Relaxed structures from a DFT study of interstitial Ni at the perfect screw dislocation in GaP (F-43m)

They can include metastable forms and reference structures, such as a clean host or a free molecule. Learned potentials proposed many of the starting structures, and made any amorphous part.

The host after the guest has left (288 Ga and 288 P atoms), relaxed in r2SCAN:
576
Lattice="20.4179 -18.8984 1.9269 19.8643 18.8984 -1.9277 0 0 15.4207" pbc="T T T"
Ga 28.948 9.827 -0.926
Ga 13.315 6.608 -0.661
P 13.33 8.964 -0.73
P 26.707 9.093 -0.719
Ga 15.552 9.772 -0.559
Ga 24.456 13.034 -0.559
P 17.799 5.879 -0.484
P 24.485 5.939 -0.54
Ga 20.021 6.689 -0.465
P 20.015 9.051 -0.496
Ga 22.239 9.861 -0.534
P 15.565 12.132 -0.515
P 22.231 12.224 -0.469
Ga 17.823 3.521 -0.353
Ga 17.781 12.954 -0.427
P 17.768 15.315 -0.293
Ga 19.972 16.142 -0.271
P 36.941 -0.441 0.043
Ga 39.145 0.381 0.046
P 19.876 18.496 -0.005
Ga 5.564 0.463 0.103
P 30.486 -1.039 0.209
Ga 32.501 0.212 0.154
Ga 13.57 -2.85 0.357
P 5.475 2.811 0.371
Ga 28.8 0.559 0.482
Ga 34.572 3.441 0.46
P 32.352 2.587 0.646
Ga 7.699 3.561 0.602
Ga 11.348 -6.06 0.745
P 11.39 -3.741 0.66
P 7.702 5.934 0.697
P 29.264 -6.594 0.761
Ga 30.084 6.673 0.882
P 9.956 9.04 0.923
Ga 9.933 6.671 1.011
P 30.086 9.04 0.955
P 9.09 -6.708 1.083
Ga 27.842 3.681 1.242
P 27.824 6.01 1.168
Ga 12.229 9.663 1.193
Ga 25.592 9.883 1.249
P 12.234 2.675 1.283
P 14.445 5.841 1.317
P 25.592 12.25 1.323
Ga 31.492 -5.965 1.367
Ga 16.67 6.641 1.424
Ga 23.366 6.725 1.395
P 16.672 9.002 1.385
P 23.362 9.088 1.378
Ga 18.893 9.816 1.436
Ga 14.498 12.876 1.436
P 4.558 -3.499 1.533
Ga 6.768 -2.663 1.46
P 10.295 -0.556 1.498
P 25.632 2.808 1.514
Ga 14.453 3.481 1.456
P 21.142 5.915 1.469
P 18.89 12.177 1.496
Ga 21.107 12.994 1.486
P 18.944 2.737 1.609
Ga 21.16 3.554 1.592
P 21.075 15.353 1.639
Ga 33.791 -2.821 1.834
Ga 12.433 0.348 1.833
Ga 25.557 0.44 1.791
P 16.81 -0.441 1.929
P 23.38 -0.372 1.874
Ga 2.202 0.426 1.941
Ga 19.013 0.383 1.869
P 33.693 -0.471 2.029
P 6.682 -0.324 2.011
Ga 35.881 0.364 2.028
P 19.221 -16.16 2.221
Ga 21.438 -15.335 2.226
P 21.319 -3.548 2.157
P 28.012 -3.379 2.238
Ga 16.876 -2.798 2.166
Ga 23.528 -2.719 2.163
P 19.144 -6.722 2.332
Ga 21.364 -5.905 2.322
P 14.665 -3.612 2.303
Ga 30.041 -2.151 2.3
P 35.754 2.71 2.335
Ga 4.365 3.594 2.311
P 21.421 -12.974 2.351
Ga 16.931 -12.264 2.407
Ga 23.645 -12.16 2.416
P 16.93 -9.897 2.447
P 23.649 -9.793 2.433
Ga 19.155 -9.084 2.389
Ga 14.68 -5.971 2.438
P 14.705 -13.08 2.514
P 25.881 -6.596 2.461
P 31.695 -3.74 2.538
Ga 10.193 -2.805 2.497
Ga 25.876 -8.969 2.554
Ga 28.12 -5.778 2.598
P 8.821 2.885 2.615
Ga 12.459 -9.117 2.661
P 12.46 -6.76 2.67
Ga 31.229 3.513 2.681
P 31.228 5.88 2.752
Ga 8.74 0.564 2.894
Ga 28.952 9.85 2.932
Ga 28.756 0.76 2.986
P 11.082 5.864 3.009
Ga 7.965 -5.865 3.07
Ga 11.074 3.492 3.11
P 32.718 -6.914 3.157
P 7.986 -3.486 3.228
P 28.951 3.04 3.193
Ga 13.326 6.597 3.224
Ga 26.706 6.746 3.15
P 13.339 8.947 3.173
P 26.711 9.105 3.151
P 24.481 5.955 3.319
Ga 15.561 9.755 3.313
Ga 22.236 9.857 3.323
Ga 24.454 13.027 3.294
P 15.584 2.695 3.446
Ga 24.498 3.596 3.428
P 17.791 5.869 3.376
Ga 20.015 6.684 3.39
P 20.012 9.046 3.363
P 15.581 12.113 3.378
P 22.231 12.219 3.39
Ga 17.792 12.947 3.447
Ga 3.419 -2.721 3.521
P 22.281 2.781 3.536
Ga 17.807 3.508 3.504
P 35.063 -3.666 3.567
Ga 37.203 -2.787 3.63
P 17.81 15.306 3.628
Ga 19.997 16.143 3.626
P 26.753 -0.269 3.745
P 20.124 -0.408 3.817
Ga 15.618 0.349 3.799
Ga 22.309 0.426 3.781
P 13.371 -0.464 3.907
P 3.266 -0.375 3.852
P 37.043 -0.44 3.884
Ga 5.446 0.43 3.926
Ga 39.222 0.398 3.899
P 19.878 18.496 3.89
Ga 32.593 0.364 3.976
P 22.568 -16.117 4.131
P 17.998 -3.585 4.105
P 24.698 -3.479 4.137
Ga 20.206 -2.763 4.06
Ga 26.908 -2.613 4.134
Ga 18.104 -15.373 4.184
Ga 13.516 -2.814 4.21
P 30.402 -0.46 4.153
P 5.486 2.802 4.229
P 18.076 -13.014 4.313
P 24.766 -12.943 4.349
Ga 20.298 -12.202 4.287
P 20.29 -9.84 4.317
Ga 22.515 -9.028 4.344
P 15.81 -6.753 4.35
P 22.505 -6.665 4.272
Ga 18.028 -5.944 4.254
Ga 24.728 -5.842 4.344
Ga 34.611 3.498 4.318
Ga 15.817 -9.112 4.391
Ga 13.595 -12.266 4.48
Ga 26.991 -12.152 4.512
P 13.595 -9.91 4.541
P 26.999 -9.789 4.502
P 11.272 -3.514 4.496
P 32.395 2.688 4.503
Ga 7.689 3.677 4.497
P 29.274 -6.663 4.597
Ga 11.299 -5.909 4.594
P 7.685 6.008 4.565
Ga 29.238 -9.037 4.712
Ga 30.071 6.678 4.74
P 31.8 -3.826 4.792
P 30.081 9.043 4.808
P 9.948 9.05 4.778
P 9.081 -6.678 4.945
Ga 9.939 6.685 4.864
Ga 31.571 -6.147 5.019
P 27.822 5.984 5.066
Ga 12.198 9.741 5.055
Ga 25.581 9.891 5.109
P 12.22 2.627 5.173
Ga 27.808 3.633 5.185
P 14.442 5.816 5.194
P 23.356 9.088 5.238
P 25.577 12.248 5.187
Ga 6.787 -2.697 5.292
Ga 14.447 3.451 5.334
P 21.135 5.919 5.327
Ga 16.668 6.63 5.29
Ga 23.357 6.727 5.256
P 16.674 8.992 5.257
Ga 18.896 9.81 5.3
Ga 14.444 12.897 5.285
Ga 21.115 12.994 5.35
P 4.565 -3.512 5.388
Ga 33.894 -2.876 5.434
P 25.596 2.827 5.374
Ga 21.153 3.56 5.444
P 18.897 12.172 5.367
Ga 8.71 0.526 5.514
P 18.939 2.739 5.461
P 21.101 15.354 5.519
Ga 25.626 0.476 5.633
P 16.8 -0.446 5.726
P 23.429 -0.358 5.727
Ga 18.992 0.383 5.694
P 33.786 -0.518 5.766
P 6.574 -0.369 5.802
Ga 2.211 0.426 5.842
Ga 35.936 0.353 5.842
Ga 12.343 0.314 5.905
P 21.339 -3.539 6.014
Ga 16.862 -2.8 6.004
Ga 23.553 -2.708 6.021
P 19.244 -16.15 6.077
Ga 21.454 -15.334 6.081
P 14.655 -3.618 6.125
P 21.426 -12.975 6.206
Ga 19.163 -9.073 6.247
P 19.151 -6.713 6.19
Ga 21.371 -5.898 6.178
P 28.089 -3.519 6.152
P 35.766 2.697 6.176
Ga 4.363 3.59 6.155
Ga 16.948 -12.241 6.265
Ga 23.647 -12.168 6.272
P 16.94 -9.88 6.307
P 23.639 -9.809 6.286
P 25.861 -6.654 6.305
Ga 14.678 -5.977 6.278
P 14.724 -13.04 6.375
Ga 25.867 -9.016 6.401
Ga 28.096 -5.88 6.446
P 8.817 2.768 6.408
Ga 12.455 -9.117 6.484
P 12.451 -6.757 6.467
Ga 30.349 -2.896 6.52
P 30.403 -0.565 6.461
Ga 31.178 3.498 6.532
Ga 10.19 -2.897 6.568
P 31.204 5.866 6.606
Ga 28.946 9.837 6.791
Ga 7.945 -5.876 6.941
P 10.282 -0.571 6.906
Ga 11.037 3.502 6.941
P 11.065 5.871 6.862
P 32.642 -6.808 7.011
P 28.952 2.768 7.031
Ga 26.689 6.771 7.003
P 13.316 8.977 7.016
P 26.701 9.117 7.008
P 7.945 -3.512 7.119
Ga 13.308 6.618 7.073
P 17.8 5.879 7.241
P 24.474 5.955 7.177
P 20.016 9.051 7.229
Ga 15.543 9.773 7.165
Ga 22.24 9.862 7.186
P 15.543 12.133 7.226
Ga 24.457 13.033 7.162
P 15.611 2.702 7.316
Ga 24.479 3.597 7.3
Ga 20.022 6.69 7.254
P 22.232 12.224 7.257
Ga 17.762 12.95 7.298
P 34.885 -3.646 7.392
Ga 3.441 -2.715 7.386
P 22.264 2.78 7.39
Ga 17.823 3.522 7.366
Ga 37.077 -2.801 7.48
P 17.744 15.308 7.466
Ga 19.95 16.135 7.473
P 26.672 -0.374 7.59
Ga 32.474 0.288 7.588
Ga 22.283 0.423 7.61
P 13.63 -0.489 7.746
P 3.352 -0.365 7.727
P 20.085 -0.407 7.66
Ga 15.781 0.359 7.656
P 19.852 18.489 7.731
P 36.962 -0.451 7.767
Ga 39.156 0.382 7.772
Ga 5.567 0.463 7.823
Ga 20.184 -2.762 7.899
Ga 28.813 0.512 7.868
P 22.566 -16.116 7.996
Ga 18.111 -15.375 8.039
P 17.975 -3.583 7.951
P 24.699 -3.516 7.986
Ga 26.932 -2.705 8.015
Ga 20.298 -12.207 8.142
P 22.499 -6.68 8.126
Ga 18.016 -5.943 8.107
Ga 13.568 -2.846 8.068
P 5.476 2.811 8.087
Ga 34.578 3.452 8.147
P 18.078 -13.017 8.167
P 24.764 -12.948 8.21
P 20.288 -9.848 8.173
Ga 15.804 -9.111 8.248
Ga 22.511 -9.04 8.2
P 15.794 -6.748 8.206
Ga 24.722 -5.872 8.193
Ga 13.576 -12.26 8.337
P 32.354 2.609 8.301
Ga 7.7 3.564 8.317
Ga 26.983 -12.144 8.398
P 13.573 -9.892 8.396
P 26.986 -9.789 8.373
P 11.389 -3.737 8.371
P 7.701 5.936 8.412
P 29.225 -6.682 8.457
Ga 11.349 -6.056 8.458
Ga 29.228 -9.047 8.578
P 31.473 -3.58 8.632
Ga 30.076 6.672 8.598
P 9.938 9.051 8.64
Ga 9.933 6.682 8.726
P 30.082 9.037 8.669
P 9.09 -6.7 8.796
Ga 31.452 -5.942 8.83
P 27.822 5.989 8.889
Ga 12.174 9.805 8.885
P 12.233 2.682 8.998
Ga 27.83 3.654 8.956
P 14.437 5.86 9.046
Ga 25.593 9.887 8.977
P 25.596 12.252 9.044
Ga 16.666 6.652 9.144
Ga 23.364 6.728 9.116
P 16.66 9.015 9.111
P 23.365 9.089 9.097
Ga 14.392 12.936 9.125
Ga 6.77 -2.663 9.181
P 10.296 -0.552 9.211
P 25.614 2.796 9.206
Ga 14.45 3.494 9.178
P 21.143 5.914 9.187
Ga 18.884 9.821 9.155
P 18.871 12.182 9.221
Ga 21.092 12.993 9.206
P 4.561 -3.501 9.263
Ga 33.666 -2.825 9.251
P 18.944 2.734 9.325
Ga 21.158 3.554 9.309
P 21.051 15.35 9.375
Ga 12.434 0.354 9.547
Ga 25.542 0.426 9.469
P 33.488 -0.485 9.603
P 16.808 -0.444 9.644
P 23.365 -0.382 9.565
Ga 19.01 0.38 9.589
P 6.686 -0.322 9.729
Ga 35.737 0.333 9.687
Ga 2.184 0.421 9.665
P 21.303 -3.556 9.848
Ga 23.508 -2.731 9.84
P 19.226 -16.161 9.938
Ga 21.44 -15.339 9.942
Ga 16.872 -2.801 9.874
P 19.14 -6.727 10.04
Ga 21.36 -5.912 10.028
P 14.662 -3.614 10.013
P 35.712 2.684 10.031
Ga 4.359 3.589 10.026
P 21.415 -12.981 10.065
Ga 16.932 -12.262 10.115
Ga 23.637 -12.174 10.128
P 23.633 -9.813 10.145
Ga 19.154 -9.087 10.099
Ga 14.679 -5.973 10.149
P 28.085 -3.499 10.056
P 14.704 -13.074 10.216
P 16.929 -9.898 10.157
P 25.85 -6.648 10.168
Ga 10.197 -2.803 10.211
Ga 25.856 -9.005 10.262
Ga 28.08 -5.858 10.306
P 8.824 2.893 10.33
Ga 12.457 -9.12 10.374
P 12.459 -6.763 10.382
Ga 28.841 0.511 10.434
Ga 31.201 3.462 10.361
P 31.215 5.838 10.453
Ga 30.356 -2.844 10.557
Ga 8.744 0.57 10.608
Ga 28.954 9.839 10.649
P 11.078 5.883 10.723
P 32.581 -6.733 10.817
Ga 7.969 -5.865 10.787
P 28.956 2.825 10.826
Ga 11.076 3.507 10.824
P 7.993 -3.486 10.944
Ga 13.303 6.668 10.928
Ga 26.718 6.719 10.872
P 13.291 9.046 10.872
P 26.717 9.085 10.869
P 24.487 5.942 11.031
Ga 15.528 9.807 11.018
Ga 22.235 9.856 11.037
Ga 24.453 13.028 11.006
Ga 24.504 3.582 11.133
P 17.793 5.868 11.087
Ga 20.015 6.683 11.104
P 20.013 9.044 11.074
P 15.507 12.171 11.074
P 22.231 12.216 11.099
P 34.779 -3.605 11.207
Ga 3.402 -2.724 11.246
P 15.587 2.692 11.156
P 22.287 2.772 11.247
Ga 17.809 3.507 11.219
Ga 17.735 12.967 11.152
Ga 36.996 -2.8 11.318
P 17.67 15.325 11.324
Ga 19.9 16.14 11.331
P 26.766 -0.317 11.36
P 20.136 -0.413 11.529
Ga 15.619 0.346 11.513
Ga 22.328 0.416 11.492
P 13.373 -0.465 11.619
P 3.263 -0.377 11.567
P 36.899 -0.446 11.582
Ga 5.444 0.431 11.64
Ga 39.121 0.378 11.605
P 19.836 18.496 11.579
P 30.312 -0.778 11.689
Ga 32.425 0.253 11.687
P 22.561 -16.123 11.848
P 17.991 -3.593 11.81
P 24.616 -3.507 11.812
Ga 20.197 -2.769 11.759
Ga 26.802 -2.66 11.793
Ga 18.073 -15.395 11.891
Ga 13.52 -2.817 11.923
P 5.487 2.804 11.942
P 18.059 -13.032 12.023
Ga 20.283 -12.216 12
P 20.278 -9.854 12.03
P 22.49 -6.681 11.984
Ga 18.023 -5.952 11.963
Ga 24.711 -5.86 12.047
Ga 34.555 3.447 12.02
P 24.76 -12.949 12.063
Ga 15.809 -9.125 12.102
Ga 22.504 -9.041 12.057
P 15.806 -6.763 12.06
Ga 13.582 -12.291 12.189
Ga 26.983 -12.157 12.227
P 26.983 -9.797 12.219
P 11.277 -3.518 12.208
P 32.333 2.611 12.191
Ga 7.69 3.683 12.212
P 13.588 -9.93 12.251
P 29.221 -6.679 12.315
Ga 11.3 -5.915 12.307
P 7.688 6.017 12.28
Ga 29.215 -9.039 12.437
Ga 30.08 6.638 12.452
P 30.082 9.012 12.519
P 9.945 9.076 12.497
P 31.467 -3.675 12.598
Ga 9.94 6.704 12.582
P 9.084 -6.687 12.658
Ga 31.452 -5.988 12.742
P 27.85 5.888 12.757
Ga 12.17 9.843 12.784
Ga 25.583 9.885 12.815
P 12.221 2.629 12.88
Ga 27.857 3.504 12.855
P 14.438 5.829 12.876
P 16.665 9.006 12.943
P 23.36 9.079 12.946
P 25.579 12.243 12.893
Ga 6.791 -2.697 13.001
Ga 14.445 3.46 13.031
P 21.14 5.912 13.036
Ga 16.663 6.642 12.988
Ga 23.362 6.716 12.965
Ga 18.889 9.818 12.998
Ga 14.396 12.943 13.013
Ga 21.106 12.996 13.046
P 4.569 -3.512 13.097
P 25.615 2.804 13.071
P 18.885 12.181 13.052
Ga 33.623 -2.844 13.154
Ga 8.713 0.527 13.223
P 18.947 2.733 13.171
Ga 21.163 3.553 13.155
P 21.082 15.358 13.192
Ga 25.702 0.462 13.307
P 16.809 -0.452 13.435
P 23.478 -0.364 13.43
Ga 19.003 0.376 13.406
P 6.578 -0.371 13.51
Ga 2.184 0.422 13.54
P 33.611 -0.502 13.55
Ga 12.343 0.313 13.615
Ga 35.808 0.335 13.573
P 21.309 -3.547 13.718
Ga 16.868 -2.806 13.716
Ga 23.511 -2.716 13.708
Ga 29.989 -2.212 13.669
P 19.21 -16.165 13.787
Ga 21.43 -15.345 13.791
P 14.659 -3.624 13.837
P 27.945 -3.394 13.796
P 21.417 -12.982 13.917
P 19.142 -6.724 13.902
Ga 21.362 -5.906 13.889
P 35.723 2.684 13.89
Ga 4.359 3.595 13.862
Ga 16.925 -12.266 13.975
Ga 23.642 -12.165 13.983
P 16.927 -9.899 14.018
P 23.643 -9.8 14
Ga 19.152 -9.086 13.959
P 25.876 -6.614 14.023
Ga 14.677 -5.984 13.989
P 14.699 -13.079 14.083
Ga 25.874 -8.987 14.115
Ga 28.11 -5.771 14.135
P 8.819 2.767 14.117
Ga 12.452 -9.133 14.196
P 12.451 -6.769 14.178
Ga 10.194 -2.899 14.276
Ga 31.189 3.438 14.257
P 31.209 5.824 14.324
Ga 7.947 -5.88 14.65
P 10.283 -0.573 14.614
Ga 11.038 3.5 14.65
P 11.069 5.868 14.568
Ga 26.706 6.739 14.681
P 32.567 -6.668 14.773
P 7.948 -3.515 14.826
P 28.979 2.693 14.774
P 15.613 2.698 15.012
Ga 24.502 3.578 15.009
Ga 3.429 -2.712 15.077
P 22.281 2.773 15.1
P 34.686 -3.603 15.157
Ga 36.946 -2.796 15.213
P 26.706 -0.328 15.334
Ga 22.318 0.416 15.315
P 3.348 -0.363 15.418
P 20.109 -0.407 15.37
Ga 15.782 0.355 15.359
P 13.632 -0.493 15.453
Ga 20.191 -2.762 15.62
P 22.558 -16.117 15.701
Ga 18.078 -15.39 15.749
P 17.981 -3.584 15.668
P 24.625 -3.509 15.682
Ga 26.806 -2.652 15.682
P 22.496 -6.68 15.839
Ga 18.015 -5.945 15.819
P 18.064 -13.029 15.877
P 24.769 -12.938 15.919
Ga 20.288 -12.214 15.852
P 20.284 -9.853 15.884
Ga 22.508 -9.038 15.911
P 15.793 -6.753 15.917
Ga 24.715 -5.858 15.903
Ga 15.8 -9.118 15.959
Ga 13.572 -12.28 16.051
Ga 26.989 -12.123 16.109
P 13.57 -9.907 16.108
P 27.003 -9.757 16.087
Ga 29.245 -8.994 16.293
